DFT results

DFT (PBEsol) predicts that V₄CoNi₃Si₄ (space group Pmm2) (pressure: 2 GPa) has a mean density of states in a window of roughly ±0.4 eV centred on E_F of 0.655 states/eV per atom.

DFT (LDA) predicts that Ge₃Sc₂Se₃Te₃ (space group R3m) (+2.4% equibiaxial strain in (0001)) has a mean density of states in a window of roughly ±0.4 eV centred on E_F of 0.272 states/eV per atom.

SOGGA gives NbPt₃Se₆Te₂ (space group P3m1) a mean density of states in a window of roughly ±0.4 eV centred on E_F of 0.461 states/eV per atom.

TM predicts that Ti₃AlC₂ MAX phase (under +3% shear between [1-100] and [0001]) has a mean density of states in a window of roughly ±0.4 eV centred on E_F of 0.317 states/eV per atom.

DFT (r2SCAN) gives V₆MnCo (space group Amm2) a mean density of states in a window of roughly ±0.4 eV centred on E_F of 0.865 states/eV per atom and an energy relative to the P4/mmm ordering of 4.065 meV atom⁻¹.

AM05 predicts that Ir₃RuO₈ (space group Immm) ([100] axis strained uniaxially by +3%) has a mean density of states in a window of roughly ±0.4 eV centred on E_F of 0.482 states/eV per atom.

hybrid DFT (HSE06) gives B₅Al₃PSb₇ (space group Pmm2) (-2.4% axial strain along [100] at fixed cross-section) a mean density of states in a window of roughly ±0.4 eV centred on E_F of 0.042 states/eV per atom.

PBEsol+SOC gives PdPt3Ga8 (space group Pm-3m) (remark: doubtful) a mean density of states in a window of roughly ±0.4 eV centred on E_F of 0.350 states/eV per atom.